Simulation summary

SrLa2Fe2O7 (space group I4/mmm) by r2SCAN + spin-orbit coupling → orbital moments (spins along c, Fe) 0.017 μB, orbital moments (spins along [1 −1 0], Fe) 0.018 μB
Ti5MnCo4 (space group P4/mmm) by r2SCAN + spin-orbit coupling → magnetic anisotropy constant -0.017 MJ/m³, magnetic anisotropy energy -0.0034 meV per magnetic atom
AgAu2Zn6 (space group C2/m) by r2SCAN meta-GGA → field gradient Vzz (Au) 18.4 ×10²¹ V/m², field gradient's asymmetry (Au) 0.37, quadrupole coupling size (Au) 244 MHz, highest NQR line (Au) 125 MHz
RuMn4Ti5 (space group P4/mmm) by r2SCAN meta-GGA → Curie temperature 823 K, mean field temperature 1070 K, Curie Weiss temperature 1070 K, magnon bandwidth 475 meV
C6H4Cl2N2Ni (space group Pnma) by r2SCAN+rVV10 → Neel temperature 13 K, mean field temperature 63 K, Curie Weiss temperature 61 K, fastest magnon speed 0.62 km/s, slowest magnon speed 0.26 km/s
ZnMgSe2 (space group Pmn2_1) by r2SCAN+rVV10 and r2SCAN → hole polaron mass 1.3 m_e
AlFe3Nb2 (space group P6_3/mmc) by r2SCAN + spin-orbit coupling → magnetic anisotropy constant 0.99 MJ/m³, magnetic anisotropy energy 0.17 meV per magnetic atom
ScIrIn2 (space group Cmcm) by r2SCAN meta-GGA → field gradient Vzz (Ir) -13.3 ×10²¹ V/m², field gradient's asymmetry (Ir) 0.82
HgH2S (space group C2/m) by r2SCAN+rVV10 → field gradient Vzz (Hg) -4.04 ×10²¹ V/m², field gradient's asymmetry (Hg) 0.40, quadrupole coupling size (Hg) 37.8 MHz, highest NQR line (Hg) 19.4 MHz
R-3m Bi2Te3(0001) on P63/mmc InSe(0001) by r2SCAN+rVV10 with HSE06 band edges → valence offset (film less substrate) 0.23 eV, conduction offset (film less substrate) -0.81 eV
As2Se3 (space group P-1), free carriers (electrons) by r2SCAN + spin-orbit coupling → Seebeck coefficient at 600 K (doping 1e+21 per cm³) -69 μV/K
PuCu2Br8 (space group C2/m) by r2SCAN+rVV10 shifted to the HSE06 gap → refractive index at 589 nm 2.80
Ga2ZnTeSe3 (space group P1) by r2SCAN+rVV10 → rms displacement along one axis at 298 K (Zn) 0.115 Å, rms displacement along one axis at 298 K (Ga) 0.104 Å, rms displacement along one axis at 298 K (Te) 0.100 Å, rms displacement along one axis at 298 K (Se) 0.102 Å
RuTi3Se6 (space group R-3) by r2SCAN meta-GGA → universal anisotropy index 0.32
BaAuS6 (space group P-1), 197Au Mössbauer spectrum by r2SCAN+rVV10 → quadrupole splitting (Au) 3.02 mm/s, field gradient Vzz (Au) 27.9 ×10²¹ V/m², field gradient's asymmetry (Au) 0.37
BiSb3Te6 (space group R-3m), electrons by r2SCAN + spin-orbit coupling (remark: The undoped crystal's own electrons and holes change the coefficient by 10 μV/K or more up to 10¹⁸ per cm³ at 300 K, up to 10¹⁹ at 600 K and up to 10²⁰ at 900 K, and the second set's often at heavier doping and lower temperature too. Those values, of which some even have their sign reversed, hang on the gap, and on giving electrons and holes the same relaxation time. r2SCAN usually makes a gap too narrow. HSE06 gives these bands a gap of 0.14 eV) → highest power factor over relaxation time (900 K) 34 ×10¹⁰ W/(m K² s)
FeNiZn (space group I4mm) by r2SCAN + spin-orbit coupling → magnetic anisotropy constant 0.53 MJ/m³, magnetic anisotropy energy 0.12 meV per magnetic atom, magnetic anisotropy field 1.3 T, magnetic hardness parameter 0.81, bound on the energy product 201 kJ/m³
Au2Pd8Ni (space group P-1), 197Au Mössbauer spectrum by r2SCAN meta-GGA → quadrupole splitting (Au) -0.30 mm/s, field gradient Vzz (Au) -2.48 ×10²¹ V/m², field gradient's asymmetry (Au) 0.94
Ca2MgMoO6 (space group P21/c) by r2SCAN meta-GGA → electron polaron mass 4.0 m_e
Y5Te2 (space group C2/c) by r2SCAN+rVV10 → magnetic moment 0.0 μB/atom
Ga2Ni3Fe (space group P-3m1) by r2SCAN + spin-orbit coupling → orbital moments (spins along c, Fe) 0.040 μB, orbital moments (spins along a, Fe) 0.045 μB
t-Se by r2SCAN+rVV10 → rms displacement along one axis at 0 K (Se) 0.050 Å
Al2Cu2Te3Se (space group C2) by r2SCAN+rVV10 → rms displacement along one axis at 298 K (Cu) 0.127 Å, rms displacement along one axis at 298 K (Al) 0.103 Å, rms displacement along one axis at 298 K (Te) 0.099 Å, rms displacement along one axis at 298 K (Se) 0.099 Å
film of PbSe(110) (Fm-3m) on TlBiS2(10-14) (R-3m) by r2SCAN+rVV10 with HSE06 band edges → conduction offset (film less substrate) -0.01 eV